DFT results

Formula, Space group, Theory, Result
K2PmTbSe4, P2/m, r2SCAN+rVV10 shifted to the HSE06 gap, "n(589 nm, E ⊥ ab) 2.32; index of refraction for b-polarized light (589 nm) 2.51; n (E ∥ a, λ = 589 nm) 2.51"
Sr₂OSe, No. 129, r2SCAN+rVV10 shifted to the HSE06 gap, ordinary refractive index at 589 nm 2.16; refractive index at 589 nm for light polarized along c 2.10
Cs₂YbBr₂F₂, No. 139, r2SCAN+rVV10 shifted to the HSE06 gap, ordinary refractive index at 589 nm 1.67; refractive index at 589 nm for light polarized along c 1.73
YSc5N6, C2/m, r2SCAN shifted to the HSE06 gap, "index of refraction for b-polarized light (589 nm) 3.52; real part of the refractive index at 589 nm with the electric field 46° off the a axis 3.55; refractive index (589 nm, 26° from c) 3.61"
Sc₂TiSe₄, No. 12, r2SCAN shifted to the HSE06 gap, "real part of the refractive index at 589 nm with the electric field 3° off the a axis 2.87; refractive index at 589 nm for light polarized at 7° to b 2.60; n (λ = 589 nm, E nearly ⊥ ab) 2.95"
KTmTe₂, No. 166, r2SCAN+rVV10 shifted to the HSE06 gap, ordinary refractive index at 589 nm 2.81; refractive index at 589 nm for light polarized along c 2.54
VP₂O₇, No. 14, r2SCAN+U shifted to the HSE06 gap, "refractive index (589 nm, 34° from c) 1.83; index of refraction for b-polarized light (589 nm) 1.90; real part of the refractive index at 589 nm with the electric field 55° off the a axis 1.96"
Ba₂LaNbO₆, No. 14, r2SCAN shifted to the HSE06 gap, "index of refraction for b-polarized light (589 nm) 2.10; refractive index (589 nm, 20° from c) 2.10; real part of the refractive index at 589 nm with the electric field 15° off the a axis 2.12"
RbAuS, Cmcm, r2SCAN+rVV10 shifted to the HSE06 gap, "n (E ∥ a, λ = 589 nm) 2.01; index of refraction for b-polarized light (589 nm) 2.30; refractive index at 589 nm for light polarized along c 2.46"
Li₃AlGeO₅, No. 33, r2SCAN shifted to the HSE06 gap, "n (E ∥ a, λ = 589 nm) 1.66; index of refraction for b-polarized light (589 nm) 1.65; refractive index at 589 nm for light polarized along c 1.66"
TlHSeO₄, No. 11, r2SCAN shifted to the HSE06 gap, "index of refraction for b-polarized light (589 nm) 1.81; real part of the refractive index at 589 nm with the electric field 48° off the a axis 1.83; refractive index (589 nm, 38° from c) 1.92"
AgInZrSe₃, No. 11, r2SCAN+rVV10 shifted to the HSE06 gap, n(589 nm) for E ⊥ bc 3.66; index of refraction for b-polarized light (589 nm) 4.19; refractive index at 589 nm for light polarized along c 5.13
SrPtBr₆, No. 15, r2SCAN+rVV10 shifted to the HSE06 gap, "refractive index (589 nm, 3° from c) 2.44; refractive index at 589 nm nearly parallel to a* 2.57; index of refraction for b-polarized light (589 nm) 2.68"
C₁₂H₁₀Br₂O₃, No. 2, r2SCAN+rVV10 shifted to the HSE06 gap, "real part of the refractive index at 589 nm with the electric field 27° off the a axis 1.64; refractive index (589 nm, 40° from c) 1.76; refractive index at 589 nm for light polarized at 46° to b 1.92"
Cs₂Na₂IrO₄, No. 12, r2SCAN shifted to the HSE06 gap, "refractive index (589 nm, 25° from c) 2.01; refractive index at 589 nm for light polarized at 26° to b 2.08; real part of the refractive index at 589 nm with the electric field 9° off the a axis 2.16"
ZnNiFeF₆, No. 102, r2SCAN+U shifted to the HSE06 gap, ordinary refractive index at 589 nm 1.55; refractive index at 589 nm for light polarized along c 1.58